Calculated properties

According to RPA@r2SCAN, GeC₇ (Cm, monoclinic) has a formation enthalpy of 0.67 eV per atom.
At the DFT-PBEsol level, NbV₂Ga₂ (C2/m, monoclinic) shows a formation enthalpy of -0.23 eV per atom.
At the r2SCAN+D3(BJ) level, Ba₄AsP (P4/mmm, tetragonal) shows a formation enthalpy of -1.08 eV per atom.
According to DFT-r2SCAN, Mg₂Rh₃In (Cmmm, orthorhombic) has a formation enthalpy of -0.55 eV per atom.